scheelite-type YVO4 | PET-OMAD-S (machine-learned potential) | shear modulus (Hill average) 62.67 GPa | Young's modulus (Hill average) 165.1 GPa | elastic constant C11 251.6 GPa | elastic constant C12 117.3 GPa | elastic constant C13 100.9 GPa | elastic constant C33 217.0 GPa [measured: YVO4 (I41/amd): Young's modulus = 133 GPa]